Task: estimate the transition-state theory on HSE06-D3(BJ)//r2SCAN+rVV10 result for the reaction SiH2Cl* → SiHCl* + H* (decomposition of an adsorbed fragment; the group's H moves to a surface Si atom that is two bonds from its site) at the two atoms of one dimer (Si-SiH2Cl and Si-Cl) on otherwise clean Si(001)-2×1 with its in-plane lattice constant strained by +1.5% (A = 2.44 nm² per surface cell) (remark: r2SCAN+rVV10 missed its lab check on barriers; a bare dimer is flat rather than buckled in some state; a spin crossing wasn't calculated; on this stretched face a flat dimer may be lower; the reference surface relaxed to a lower form).
Answer: common logarithm of the reaction rate constant over the barrier (s⁻¹) at T = 400 °C 5.5, common logarithm of the reaction rate constant over the barrier (s⁻¹) at T = 600 °C 7.2, common logarithm of the reaction rate constant over the barrier (s⁻¹) at T = 800 °C 8.3 and common logarithm of the reaction rate constant over the barrier (s⁻¹) at T = 1000 °C 9.1

Q: What does transition-state theory on ωB97M-V//r2SCAN+rVV10 give for the reaction Ge-H* + BCl3 → Ge-Cl* + BHCl2 (ligand's swap with surface hydrogen) on Ge(100)-(2×1):H, one H per surface dimer atom (A = 1.28 nm² per surface cell) (remark: not checked against measurements)?
A: The log10 of the rate constant in s⁻¹ from the adsorbed state at 300 °C is 8.2 and the log10 of the rate constant in s⁻¹ from the adsorbed state at 400 °C is 8.9.

Q: What does transition-state theory on rev-vdW-DF2//r2SCAN+rVV10 give for the ligand transfer F* + Htfac → tfac* + HF (tfac = trifluoroacetylacetonate), which hands tfac to a top Zn atom (originally bonded to 4 F and 1 O) on fluorinated (10-10)-oriented wurtzite ZnO, fluorine areal density 11.9×10¹⁴ cm⁻² (surface area of 1.34 nm² per cell) (remark: r2SCAN+rVV10 missed its lab check on barriers; a higher saddle may lie on the way; the barrier may be largely the molecule's release from another site; the products lie above the transition state; the surface is metastable, as it has a lower form)?
A: The log10 of the rate constant (s⁻¹) from the adsorbed state at 150 °C is 7.2, the log10 of the rate constant (s⁻¹) from the adsorbed state at 250 °C is 8.1 and the log10 of the rate constant (s⁻¹) from the adsorbed state at 350 °C is 8.7.

Task: estimate the transition-state theory on ωB97M-V//r2SCAN+rVV10 result for the reaction O-H* + O-TiBr3* → (O)2TiBr2* + HBr (later ligand exchange; following O-H* + TiBr4 → O-TiBr3* + HBr; the grafted Ti is bonded to one O and one OH of the surface) on amorphous SiO2 with 4.1 OH per nm² (1.45 nm² cell) (remark: r2SCAN+rVV10 missed its lab check on barriers; one patch of a glass that a learned potential made).
Answer: common logarithm of the reaction rate constant over the barrier (s⁻¹) at T = 100 °C 3.2, common logarithm of the reaction rate constant over the barrier (s⁻¹) at T = 200 °C 5.1, common logarithm of the reaction rate constant over the barrier (s⁻¹) at T = 300 °C 6.3 and common logarithm of the reaction rate constant over the barrier (s⁻¹) at T = 400 °C 7.1

Task: estimate the transition-state theory on rev-vdW-DF2//r2SCAN+rVV10 result for the reaction Br* + H* → HBr (ligand's removal by adsorbed hydrogen; following HBr → Br* + H*) on bare Co(0001) facet (A = 0.84 nm² per surface cell) (remark: not checked against measurements; a higher saddle may lie on the way; a lower path may exist; the products lie above the transition state).
Answer: common logarithm of the reaction rate constant over the barrier (s⁻¹) at T = 100 °C -11.9, common logarithm of the reaction rate constant over the barrier (s⁻¹) at T = 200 °C -6.4, common logarithm of the reaction rate constant over the barrier (s⁻¹) at T = 300 °C -2.7 and common logarithm of the reaction rate constant over the barrier (s⁻¹) at T = 400 °C -0.1

Task: estimate the transition-state theory on RPBE//r2SCAN+rVV10 result for the etch step (*N)SiF3 + HF(g) + H2O(g) → *NH + H2O(g) + SiF4(g) (HF breaking the last Si-N back bond, with H2O as the proton's relay; once the site has reacted with 2 HF) on β-Si₃N₄(0001) with 6.0 × 10¹⁴ OH/cm² and 6.0 × 10¹⁴ NH/cm² (simulation cell of 1.50 nm²) (remark: r2SCAN+rVV10 missed its lab check on barriers; the adsorbed state has already changed a bond; the reference surface relaxed to a lower form; the surface is metastable, as it has a lower form).
Answer: log10 of the rate constant in s⁻¹ for reaction from the adsorbed state at 25 °C -13.2, log10 of the rate constant in s⁻¹ for reaction from the adsorbed state at 250 °C -2.6 and log10 of the rate constant in s⁻¹ for reaction from the adsorbed state at 600 °C 3.1

Q: What does transition-state theory on rev-vdW-DF2//r2SCAN+rVV10 give for the reaction N-H* + AlH3(NMe3) → N-AlH2(NMe3)* + H2 (first ligand exchange) on (10-10)-oriented AlN functionalized with a single NH₂ at every surface Al site and a single H at every surface N site (in-plane supercell area of 0.93 nm²) (remark: r2SCAN+rVV10 missed its lab check on barriers; a higher saddle may lie on the way; a lower path may exist)?
A: The log10 of the rate constant (s⁻¹) for reaction from the adsorbed state at 100 °C is 0.7, the log10 of the rate constant (s⁻¹) for reaction from the adsorbed state at 200 °C is 3.2, the log10 of the rate constant (s⁻¹) for reaction from the adsorbed state at 300 °C is 4.9 and the log10 of the rate constant (s⁻¹) for reaction from the adsorbed state at 400 °C is 6.0.

Task: estimate the transition-state theory on HSE06-D3(BJ)//r2SCAN+rVV10 result for the reaction O-H* + AlMe3 → O-AlMe2* + CH4 (first ligand exchange) on hydroxylated (111) surface of bixbyite-type Y₂O₃, bearing 3.1 bridging OH groups per square nanometre (A = 1.94 nm² per surface cell) (remark: r2SCAN+rVV10 missed its lab check on barriers; a lower path may exist).
Answer: log10 of the rate constant in s⁻¹ from the adsorbed state at 100 °C -6.2, log10 of the rate constant in s⁻¹ from the adsorbed state at 200 °C -2.2, log10 of the rate constant in s⁻¹ from the adsorbed state at 300 °C 0.4 and log10 of the rate constant in s⁻¹ from the adsorbed state at 400 °C 2.3

Q: What does transition-state theory on HSE06-D3(BJ)//r2SCAN+rVV10 give for the reaction O-H* + O-SiH2(NEt2)* → (O)2SiH2* + HNEt2 (later ligand exchange; following O-H* + SiH2(NEt2)2 → O-SiH2(NEt2)* + HNEt2; the grafted Si is bonded to one O of the surface) on hydroxylated monoclinic HfO2(001), with 7.6 bridging OH per nm² (1.06 nm² cell) (remark: r2SCAN+rVV10 missed its lab check on barriers)?
A: The decadic logarithm of the unimolecular rate constant in s⁻¹ for barrier crossing at 100 °C is -0.1, the decadic logarithm of the unimolecular rate constant in s⁻¹ for barrier crossing at 200 °C is 2.5, the decadic logarithm of the unimolecular rate constant in s⁻¹ for barrier crossing at 300 °C is 4.3 and the decadic logarithm of the unimolecular rate constant in s⁻¹ for barrier crossing at 400 °C is 5.5.

Q: What does transition-state theory on r2SCAN+rVV10 give for the reaction H2O → OH* + H* (dissociative adsorption) on bare Ti(0001) (1.19 nm² cell) (remark: this method missed its lab check on barriers; r2SCAN+rVV10's magnetism here may be an artefact)?
A: The log10 of the rate constant in s⁻¹ from the adsorbed state at 100 °C is 11.2, the log10 of the rate constant in s⁻¹ from the adsorbed state at 200 °C is 11.3, the log10 of the rate constant in s⁻¹ from the adsorbed state at 300 °C is 11.4 and the log10 of the rate constant in s⁻¹ from the adsorbed state at 400 °C is 11.5.